Calculated properties

coincidence interface of tetragonal MoSi2(110) with Ta-terminated WC-type TaN(0001), 4:9 coincidence cell, rotation angle 0.1°, TaN strained by 2.8% and 2.5% by RPBE (remark: not checked against measurements; an idealized interface) -> work of cleaving inside the MoSi2, leaving its interfacial layer attached 3.28 J/m²
the coincidence interface of tetragonal MoSi2(110) with Ti-terminated TiN(111), matched at 4:9 surface cells, rotated by 0.1°, TiN strained by 0.9% and 0.6% by RPBE (remark: not checked against measurements; an idealized interface) -> work of cleaving inside the MoSi2, leaving its interfacial layer attached 3.43 J/m²